Within DFT (PBEsol), a Mo-for-Ni substitution (MoNi) in L12 MnNi<sub>3</sub> in Pm-3m, #221 (with 16.7% molybdenum) (remark: doubtful) is found to have a net spin moment of the cell of 6.416 μB and a largest spin moment on one atom of 2.586 μB. Er substituting for Bi (site 2 of 2) in GeBi4Te7 in P-3m1 (1 in 12) was studied in rVV10 (remark: doubtful), where its net spin moment of the cell equals 2.79 μB and its largest spin moment on one atom equals 2.645 μB. Within DFT (LDA), a neutral S vacancy (site 1 of 2) in Zr3S4Se2 in P-3m1 (36-atom cell) (remark: doubtful: the moment doesn't fit the electron count, so bands are partly filled on this k-mesh) is found to have a net spin moment of the cell of 1.517 μB and a largest spin moment on one atom of 0.420 μB. Within r2SCAN+D3(BJ), an In-for-Sn substitution (InSn) in Sr<sub>2</sub>SnI<sub>6</sub> in R-3m, #166 (site fraction 1/4) (remark: doubtful: the moment doesn't fit the electron count, so bands are partly filled on this k-mesh) is found to have a net spin moment of the cell of 0.778 μB and a largest spin moment on one atom of 0.281 μB.